First-principles data

* the reaction W(C6H6)2* + O* → W(C6H6)* + cyclo[CH(O)CHCHCHCHCH]* on W(110): RPBE//rev-vdW-DF2 (remark: this method puts whole depositions too far uphill; an adsorbate's ring lies on the surface, and has nearly left its metal) reaction energy (each species adsorbed separately) -1.49 eV
* ZnO in the P63mc structure containing 5.9×10²⁰ niobium impurities per cubic centimeter on 1.39% of the zinc lattice positions, neutral dopants repeated periodically, r2SCAN lattice constants of the undoped host, site symmetry m (Cs), SOC neglected: DFT-r2SCAN (remark: not checked against measurements; another form is close in energy, and other methods may prefer it) magnetic moment per dopant 1.02 μB, magnetic moment on Nb 0.76 μB, magnetic moment on Nb's neighbors 0.04 μB